DFT results

- CdI2-type cobalt(II) bromide, two-dimensional structure, N = 2 layers: mTASK net magnetization 1.00 μB/atom
- full-Heusler MnCo<sub>2</sub>Al(1 1 0) surface, 4.0 Å thick layer: HSE06 net magnetization 1.65 μB/atom
- tetragonal FeTi<sub>2</sub>Si<sub>2</sub> (space group P4/mbm): HISS net magnetization 0.39 μB/atom
- Ni3GeSi2, (001) film, about 8 Å thick ({101} on the underlying tetragonal axes), with Co for the outermost Ni: PBEsol net magnetization 0.11 μB/atom